| Compound | Space group | Theory | Remark | Electron effective mass [m_0] |
|---|---|---|---|---|
| Zn7Se2Te5 | R3m | DFT (PBEsol) | - | 0.09 |
| rubidium lithium oxide RbLiO | P4/nmm | DFT-LDA | doubtful: it relaxed to a cell whose proportions differ from the given one's by over 8% | 0.44 |
| LaInSeS | Pm | DFT (r2SCAN) | - | 0.60 |
| cobalt metasilicate | Pmma | TASK | - | 2.83 |